Simulation summary

At the r2SCAN, from the optical spectrum level, Cu4AlS5 (I-4) shows a Drude plasma energy ħω_p of 2.97 eV.
According to r2SCAN+rVV10, Os4Te3Se5 (P1) has a ΔE$_{f}$ of -0.20 eV atom⁻¹.
At the r2SCAN meta-GGA level, the (22-1) surface of Ag3In8Ga (C2) shows a specific surface energy of 0.61 J/m².
At the r2SCAN+U level, Y3VO6 (R-3) shows a mean free path at which the normalized cumulative κ$_{ph}$ reaches 0.5 at 300 K in r²SCAN+U BTE calculations of 24.3 nm and a four-phonon contribution to the total scattering rate of heat-carrying phonons at 300 K (BTE, r2SCAN+U) of 2.6 %.
According to Boltzmann equation in PET-MAD, on a structure that the potential relaxed and DFT didn't, Cu3PdO4 (Cmmm) (temperature: 300) has an off-diagonal fraction κ$_{OD}$/κ$_{L}$ at 300 K (phonon Boltzmann transport, MLFF) of 0.97 %, a proportion of heat-carrying phonon scattering due to 4-phonon interactions at 300 K (Peierls-Boltzmann equation, machine-learning force field) of 9.7 %, a phonon MFP at 50% of cumulative κ$_{L}$ at 300 K from the Boltzmann transport equation with an MLIP of 78.9 nm, a lattice thermal conductivity κ$_{a}$ at 300 K (Boltzmann transport, ML potential) of 34.53 W/(m K), a bb component of the lattice thermal conductivity tensor at 300 K (BTE with MLIP force constants) of 26.63 W/(m K) and a lattice contribution to the c-axis thermal conductivity at 300 K from Boltzmann transport theory with a machine learning potential (MLP) of 26.36 W/(m K).
At the r2SCAN meta-GGA level, the (111) surface of LiAuZn$_{2}$ (Fm$\bar{3}$m) shows a specific surface energy of 1.01 J/m².
According to r2SCAN meta-GGA, Fe$_{3}$GaAsTe$_{3}$ (P$\bar{3}$m1) has a ΔE$_{f}$ of -0.14 eV atom⁻¹.
At the r2SCAN meta-GGA level, Cs$_{6}$TlGaSb$_{4}$ (P$\bar{1}$) shows a K$_{0}$ of 11 GPa.
According to r2SCAN+rVV10, Sm$_{3}$Ni$_{6}$Sb$_{5}$ (P2$_{1}$/m) has a K$_{0}$ of 110 GPa.
According to r2SCAN+rVV10, NaPrGeTeS$_{2}$ (P3m1) has a crystallographic density D$_{x}$ of 4.53 g/cm3 and an energy relative to competing phases of 80 meV atom⁻¹.
According to r2SCAN meta-GGA, the (001) surface of BeSiAsP (Pmm2) has a specific surface energy of 1.13 J/m².
According to r2SCAN meta-GGA, La4Re6O19 (I23) has a net magnetic moment μ of 0.00 Bohr magnetons per atom.
According to r2SCAN meta-GGA, Fe$_{3}$Se (Pmmn) (remark: the magnetic order is undecided) has a maximum local moment m$_{max}$ of 3.01 μB, a μ_0M_s of 1.49 T, a magnitude of the spin polarisation of the Fermi-level density of states of 6 % and a lowest energy among non-FM spin configurations, referenced to FM of 2 meV per magnetic atom.
According to HSE06 with independent particles, Y2Cr3O12 (C222) (wavelength: 193) has an α at 193 nm based on the HSE06 electronic structure of 50.68 per μm, an electronic contribution to the relative permittivity from HSE06 bands at the independent-particle level of 3.74 and an Abbe number ν$_{d}$ calculated with HSE06 bands of 17.2.
At the HSE06 hybrid DFT level, CuGaAlF$_{7}$ (Cc) shows a calculated E$_{gap}$ of 3.40 eV.
At the r2SCAN+rVV10 level, In$_{8}$SbAs$_{7}$ (F$\bar{4}$3m) shows an atomic volume of 28.9 A^3/atom.